DFT results

rev-vdW-DF2 predicts that the surface reaction SiBr2I2_ads → SiBr2I_ads + I_ads on tetragonal MoSi2(110) terminated by both Mo and Si atoms (remark: the barrier may be too low, as DFT didn't follow the whole path) has a Si-I distance in the transition state (breaking bond) of 3.87 Å, a magnitude of the transition state's imaginary frequency (rigid slab) of 30 cm-1, a net Bader charge on the adsorbate in the transition state of -0.75 e and a zero-point correction to the forward barrier of 0.00 eV.
rev-vdW-DF2 gives the decomposition of SiI3OCH(CH3)2* into SiI2OCH(CH3)2* and I* over Si/Ti-terminated TiSi2(131) in the C54 phase (lattice constants ordered a < b < c) (remark: it probably has a faster way to split) a Si-I distance in the transition state (breaking bond) of 3.16 Å, a magnitude of the transition state's imaginary frequency (rigid slab) of 25 cm-1, a net Bader charge on the adsorbate in the transition state of -0.98 e and a zero-point correction to the forward barrier of 0.00 eV.
rev-vdW-DF2 predicts that SiBrI3(a) → SiBrI2(a) + I(a) on the Si-terminated (110) face of Mo5Si3 (remark: the barrier may be too low, as DFT didn't follow the whole path) has a Si-I distance in the transition state (breaking bond) of 3.23 Å, a magnitude of the transition state's imaginary frequency (rigid slab) of 29 cm-1, a net Bader charge on the adsorbate in the transition state of -0.72 e and a zero-point correction to the forward barrier of -0.02 eV.